Calculated properties

r2SCAN+rVV10 predicts that rhombohedral CrZr3S8 in #166 (at T = 300 K) (remark: metallic, and in good metals electrons carry most of the heat; the lattice part leaves out scattering by electrons, so may be too high) has a κL,a of 6.5 W m-1 K-1, a b-direction phonon thermal conductivity kph of 6.5 W m-1 K-1 and a c-axis lattice thermal conductivity of 2.3 W m-1 K-1.

r2SCAN+rVV10 gives tetragonal ordered AlSb0.5As0.5 in #115 (at T = 600 K) a κL,a of 22 W m-1 K-1, a b-direction phonon thermal conductivity kph of 22 W m-1 K-1 and a c-axis lattice thermal conductivity of 18 W m-1 K-1.

r2SCAN+rVV10 gives rhombohedral GaCr3VTe8 in #160 (at T = 600 K) (remark: metallic, and in good metals electrons carry most of the heat; the lattice part leaves out scattering by electrons, so may be too high) a phonon thermal conductivity of 0.69 W m-1 K-1, an isotopically pure lattice thermal conductivity of 0.69 W m-1 K-1, a κL at 100 nm grain size of 0.58 W m-1 K-1, a lattice thermal diffusivity αL of 0.45 mm²/s, an isochoric heat capacity Cv of 1.53 MJ/(m³ K) and a heat-capacity-weighted anharmonic phonon linewidth as a percentage of frequency of 4.5.

r²SCAN predicts that cubic CoMnCr4S8 in #216 (at T = 600 K) has a phonon thermal conductivity of 9.3 W m-1 K-1, an isotopically pure lattice thermal conductivity of 9.3 W m-1 K-1, a κL at 100 nm grain size of 5.1 W m-1 K-1, a lattice thermal diffusivity αL of 4.1 mm²/s, an isochoric heat capacity Cv of 2.24 MJ/(m³ K) and a heat-capacity-weighted anharmonic phonon linewidth as a percentage of frequency of 1.2.